Computed values

crystal & space group & case & observed & functional & remark & result \\
\hline
MgAl2GeO6 & R3 & - & - & MACE-MPA-0 (machine-learned potential) & - & polycrystalline shear modulus in the Voigt-Reuss-Hill approximation 117.0 GPa; E_VRH 293.4 GPa; elastic stiffness constant C11 380.7 GPa; elastic stiffness constant C12 143.9 GPa; elastic stiffness constant C13 93.52 GPa; elastic stiffness constant C33 371.4 GPa \\
monoclinic TeAsI & P21/m & +2.4% biaxial strain in the (100) plane, other dimensions held & - & HSE06+D3 & - & mean nearest-neighbour (NN) spacing 2.797 Å; min. As–1NN distance 2.678 Å; distance from As to its farthest first-shell neighbor 3.276 Å \\
orthorhombic Ga2CdRh2La3 & Amm2 & on the lattice of La3Rh2InGa2 & - & HSE06 & - & density of states within about 0.2 eV of the Fermi energy 0.598 states/eV per atom \\
BaSrSi4 & P6/mmm & on the lattice of BaCaSi4 & - & HSE06 & - & density of states within about 0.4 eV of the Fermi energy 0.409 states/eV per atom \\
Ba2ScBiN6 & P4/mmm & +0.8% uniaxial strain along [110] & - & HSE06 & - & calculated Eg 0.0 eV \\
Li4SnS4 & I-42m & - & - & PET-OMAD-S (machine-learned potential) & without LO-TO splitting & top zone-centre optical mode 392 cm⁻¹ \\
Sn5STe4 & Imm2 & +1.5% biaxial strain in the (100) plane & - & PBEsol & - & calculated Eg 0.0 eV \\
trigonal Co8W2NbTa & P3m1 & -1.5% uniaxial strain along [1-100] & - & MS1 & - & density of states within about 0.4 eV of the Fermi energy 1.285 states/eV per atom \\
AuS2Cl & C2221 & -0.5% uniaxial strain along [100] & - & rev-vdW-DF2 & - & onset energy of strong light absorption (abs. coeff. 10/μm) 1.302 eV; reflectance at 589 nm 48.78 %; optical constant n at 589 nm 2.723; imaginary refractive index (589 nm) 2.721; optical constant n at 193 nm 2.019; imaginary refractive index (193 nm) 1.372 \\
tetragonal PtLaGe2Si & I4mm & - & - & rev-vdW-DF2 & - & lowest zone-center optical phonon frequency (negative if imaginary) 83.32 cm⁻¹ \\
Ge3Si3N8 & R3 & -1.5% biaxial strain in the (0001) plane & - & SCAN+rVV10 & - & calculated Eg 3.6 eV \\
monoclinic Al2Ni3Co3Nb4 & Pm & - & - & r2SCAN & - & density of states within about 0.4 eV of the Fermi energy 1.115 states/eV per atom \\
D019 SnNi3 & - & +2% uniaxial strain along [11-20] & - & PET-MAD-S 1.6 (machine-learned potential) & - & strain energy 2.653 meV/atom; applied uniaxial stress (σ > 0 for tension) 3.273 GPa \\
orthorhombic Cu2SrSiTe4 & I222 & - & - & PET-MAD-S 1.6 (machine-learned potential) & - & volume 29 Å3/atom \\
cubic GaZnTi6 & Pm-3 & +4.5% biaxial strain in the (001) plane & - & SOGGA & - & volume 17 Å3/atom \\
hexagonal Ba5As3 & P63/mcm & +4.5% biaxial strain in the (0001) plane & - & MACE-MPA-0 (machine-learned potential) & - & strain energy 26.28 meV/atom; average in-plane stress (tensile positive) 2.249 GPa \\
rhombohedral InCu5F8 & R-3m & - & - & r2SCAN & - & volume 13 Å3/atom \\
cubic Fe3Ge & Pm-3m & - & a = 3.66 Å (cubic L1_2 (ε1)) & r2SCAN & - & a 3.665 Å; ρ_calc 8.101 g/cm^3; mean nearest-neighbour (NN) spacing 2.592 Å; min. Ge–1NN distance 2.592 Å; distance from Ge to its farthest first-shell neighbor 2.592 Å \\
monoclinic In2Ag2Cu4Pd & C2/m & - & - & LDA & - & density of states within about 0.2 eV of the Fermi energy 0.336 states/eV per atom \\
trigonal RhFeBaO6 & P312 & at 4.5 GPa & - & BLYP & doubtful & volume 14 Å3/atom \\
orthorhombic PdFeBaP2 & F222 & - & - & optB88-vdW & doubtful: it includes the strain energy of another functional's geometry & ΔEf -0.8 eV/atom \\
monoclinic Ni3PdCo2 & P2/m & - & - & MACE-MPA-0 (machine-learned potential) & - & lowest zone-center optical phonon frequency (negative if imaginary) 103.0 cm⁻¹ \\
tetragonal Zn3Pd12Cr & P4/mmm & - & - & PBEsol & - & shear sound speed (polycrystalline) 2.216 km/s; Debye temperature (elastic) 307.2 K \\
tetragonal Y2Ba2O5 & P4/mmm & - & - & PBEsol & - & calculated Eg 2.2 eV \\